First-principles data

r2SCAN+rVV10 gives the reaction H2S(g) → SH* + H* (dissociative adsorption; SH goes to the Ga atom and H to the As atom) at two bonded surface atoms (bare Ga and bare As) on unpassivated clean GaAs(110) surface (cell cross-section 1.35 nm² parallel to the surface) (remark: not checked against measurements) an adsorption energy before reaction (negative if bound) of -0.86 eV and a reaction energy (from the separated reactants to the product) of -0.95 eV.